First-principles data

Q: What does r²SCAN give for Ni4 Rh3 Zn1 [I4/mmm]?
A: The Ni atomic magnetic moment μ(Ni) is 0.89 Bohr magnetons.

Q: What does r2SCAN+rVV10 give for Cl6 Fr2 Gd1 Rb1 [Fm-3m]?
A: The Gd atomic magnetic moment μ(Gd) is 6.94 Bohr magnetons.

Task: estimate the r²SCAN result for HfMnFeAl [F-43m].
Answer: Hf atomic magnetic moment μ(Hf) -0.32 Bohr magnetons and Al atomic magnetic moment μ(Al) -0.07 Bohr magnetons

Q: What does r²SCAN give for Co6Ni5Ir [Cmmm]?
A: The Ir atomic magnetic moment μ(Ir) is 0.74 Bohr magnetons.

Q: What does r²SCAN give for FeIr4Al3 [P4/mmm]?
A: The Fe atomic magnetic moment μ(Fe) is 3.42 Bohr magnetons and the Ir atomic magnetic moment μ(Ir) is 0.30 Bohr magnetons.

Task: estimate the r²SCAN result for Ni4PtGa [Imma].
Answer: Pt atomic magnetic moment μ(Pt) 0.34 Bohr magnetons

Task: estimate the r²SCAN result for Co2 Ni3 Pt3 [Pmmm].
Answer: Co atomic magnetic moment μ(Co) 2.16 Bohr magnetons

Q: What does r2SCAN+U give for Cl6 Cs1 Pd1 Pu1 [P312]?
A: The Pd atomic magnetic moment μ(Pd) is -1.25 Bohr magnetons, the Pu atomic magnetic moment μ(Pu) is 4.70 Bohr magnetons and the Cl atomic magnetic moment μ(Cl) is -0.11 Bohr magnetons.

Task: estimate the r²SCAN result for Ca2 N4 Pu1 U1 [P2/m].
Answer: U atomic magnetic moment μ(U) 1.08 Bohr magnetons and Pu atomic magnetic moment μ(Pu) 4.18 Bohr magnetons

Q: What does r²SCAN give for MnCr2Te4 [Fdd2]?
A: The Mn atomic magnetic moment μ(Mn) is 4.19 Bohr magnetons and the Cr atomic magnetic moment μ(Cr) is 3.47 Bohr magnetons.

Q: What does r²SCAN give for Co1 Fe6 Pt1 [P4/mmm]?
A: The Co atomic magnetic moment μ(Co) is 1.98 Bohr magnetons and the Pt atomic magnetic moment μ(Pt) is 0.58 Bohr magnetons.

Q: What does r2SCAN+rVV10 give for SrGa2PaI8 [P2/m]?
A: The Pa atomic magnetic moment μ(Pa) is 1.04 Bohr magnetons.